Calculated properties

We ran HSE06 on Ba3Hf2ZrO9 (space group P-3m1) and found that its calculated direct band gap is 5.19 eV, its calculated SOC-corrected band gap is 4.93 eV and its calculated minimum direct band gap with spin-orbit coupling is 5.06 eV. We ran r2SCAN on orthorhombic LaN₂Nb (space group Pnma) and found that its Drude plasma energy ħΩ_p is 3.04 eV, its Fermi velocity vF (rms) is 4.13 ×10⁵ m/s, its resistivity–mean free path product (ρλ) is 23.0 ×10⁻¹⁶ Ω m², its smallest intraband plasma frequency is 2.40 eV, its Drude plasma energy (maximum over directions) is 3.57 eV and its product of bulk resistivity and mean free path (ρ0λ) along the optimal axis is 17.9 ×10⁻¹⁶ Ω m². When tetragonal PPt₅Zr (space group P4/mmm) is calculated with r2SCAN, the unscreened Drude plasma energy is 3.24 eV, the smallest principal Drude plasma energy ħω_p is 2.92 eV, the lowest volume plasmon energy Ep is 21.85 eV, the solar absorptance of an opaque sample is 45 %, the visible light transmittance of a 10 nm film is 16 % and the spectral width of the hyperbolic regime is 0.00 eV. We ran r2SCAN on rhombohedral Na₄O₈Sc₃Tc (space group R3̄m) and found that its distance to the convex hull is 56 meV atom⁻¹, its E_coh per atom is 5.54 eV per atom and its theoretical density is 4.10 g/cm³. We ran r2SCAN on LaYPdAu (space group F-43m) and found that its atomic volume is 24 Å^3/atom. We ran r2SCAN on orthorhombic Mo₂TaW (space group Imm2) and found that its Bader volume averaged over Ta sites is 14.7 Å3, its Bader volume averaged over W sites is 17.8 Å3 and its Bader volume averaged over Mo sites is 16.1 Å3. When cubic AuSnTe (space group P2₁3) is calculated with r²SCAN+rVV10, the intensity reflection coefficient at 450 nm is 57 %, the intensity reflection coefficient at 550 nm is 58 %, the intensity reflection coefficient at 633 nm is 55 % and the intensity reflection coefficient at 650 nm is 54 %. We ran r2SCAN on triclinic Ag₂Ba₇Rh₂ (space group P1̄) and found that its partial DOS of Ba 5d states at EF per eV and Ba atom is 0.60, its partial DOS of Rh 4d states at EF per eV and Rh atom is 0.14 and its partial DOS of Ag 4d states at EF per eV and Ag atom is 0.018. We ran r2SCAN on orthorhombic CdCuO₄V (space group Cmcm) and found that its shear modulus is 35.7 GPa, its Young's modulus E is 97.1 GPa, its lateral contraction ratio ν is 0.36, its theoretical density is 5.53 g/cm³, its modulus of hydrostatic compression is 109 GPa and its universal anisotropy index (5G_V/GR + KV/KR − 6) is 1.2. We ran r2SCAN on triclinic AuNi₂Se₄ (space group P1̄) and found that its number of 3d electrons per nickel atom in filled states is 8.7, its mean energy of the filled nickel 3d states measured from the Fermi level is -2.22 eV, its number of 5d electrons per gold atom in filled states is 9.4, its mean energy of the filled gold 5d states measured from the Fermi level is -4.55 eV, its number of 4p electrons per selenium atom in filled states is 4.4 and its mean energy of the filled selenium 4p states measured from the Fermi level is -3.79 eV. When orthorhombic CdPtSr (space group Pnma) is calculated with r2SCAN, the DOS at the Fermi level is 0.34 per eV per atom. When monoclinic F₅SrV (space group C2/c) is calculated with r²SCAN+U shifted to the HSE06 gap, the photon energy hν at the 1 per micron onset of direct absorption is 6.30 eV, the calculated absorption onset relative to the band gap is 2.62 eV, the photon energy hν at the 10 per micron onset of direct absorption is 7.37 eV, the optical absorption coefficient for vertical transitions at a wavelength of 589 nm is 0.00 per μm and the ideal solar cell efficiency for a 0.5 μm thick absorber with direct absorption only is 0.1 %. We ran r2SCAN on orthorhombic LiNa₂Se₄U (space group Fmmm) and found that its atomic volume is 24 Å^3/atom. We ran r2SCAN on monoclinic Co₂La₃Mg₂ (space group C2/m) and found that its net magnetic moment μ is 0.0 Bohr magnetons per atom. Measurements on MnTe (P63/mmc) find a longitudinal speed of sound of 3.42 km/s (hexagonal, 82 K, in 40 kOe magnetic field), a transverse speed of sound of 1.83 km/s (hexagonal, 81 K, in 40 kOe magnetic field) and a Debye temperature of 160 K (hexagonal). We ran r²SCAN+rVV10 on α-MnTe (space group P6₃/mmc) and found that its Pugh's ductility index (B/G) is 2.10, its longitudinal elastic wave velocity (vl) is 3.82 km s⁻¹, its vt is 2.06 km s⁻¹, its Debye velocity is 2.30 km s⁻¹, its θD is 238 K and its glass limit of κ_lat is 0.53 W/(m·K). When Na2InCrO4 (space group P2/m) is calculated with r²SCAN+U, the Cr–O nearest-neighbor distance is 2.05 Å, the In–O nearest-neighbor distance is 2.17 Å and the Na–O nearest-neighbor distance is 2.34 Å. We ran r2SCAN on V4CrMn (space group P4/mmm) and found that its on-site magnetic moment m_Cr is 0.76 μB and its on-site magnetic moment m_Mn is -0.83 μB. When tetragonal CuGa₂LaPt (space group P4/nmm) is calculated with r2SCAN, the Cu–Ga nearest-neighbor distance is 2.46 Å, the Pt–Ga nearest-neighbor distance is 2.55 Å and the La–Cu nearest-neighbor distance is 3.22 Å. We ran r2SCAN on La5YN4 (space group C2/m) and found that its Drude plasma energy ħΩ_p is 2.20 eV, its Fermi velocity vF (rms) is 3.06 ×10⁵ m/s, its resistivity–mean free path product (ρλ) is 33.7 ×10⁻¹⁶ Ω m², its smallest intraband plasma frequency is 1.90 eV, its Drude plasma energy (maximum over directions) is 2.59 eV and its product of bulk resistivity and mean free path (ρ0λ) along the optimal axis is 25.0 ×10⁻¹⁶ Ω m². We ran r2SCAN on monoclinic BiCaF₅ (space group P2₁/c) and found that its distance to the convex hull is 39 meV atom⁻¹, its E_coh per atom is 4.52 eV per atom, its theoretical density is 5.69 g/cm³ and its heat of formation with spin-orbit effects included is -3.190 eV per atom. We ran r2SCAN on monoclinic CaIn₄ (space group C2/m) and found that its intensity reflection coefficient at 450 nm is 70 %, its intensity reflection coefficient at 550 nm is 68 %, its intensity reflection coefficient at 633 nm is 67 % and its intensity reflection coefficient at 650 nm is 67 %. We ran r²SCAN shifted to the HSE06 gap on Li2HgRhF8 (space group Cmmm) and found that its n (E ∥ a, λ = 589 nm) is 1.57, its refractive index n along [010] at λ = 589 nm is 1.95 and its index of refraction along c at a wavelength of 589 nm is 1.64. When MgMnO4 (space group C2221) is calculated with r²SCAN+U, the on-site magnetic moment m_Mn is 0.96 μB. When Ba2MgPt4Ge3 (space group P-4m2) is calculated with r2SCAN, the average QTAIM charge of Ba is 1.28 e, the average QTAIM charge of Mg is 1.54 e, the average QTAIM charge of Pt is -1.19 e and the average QTAIM charge of Ge is 0.22 e.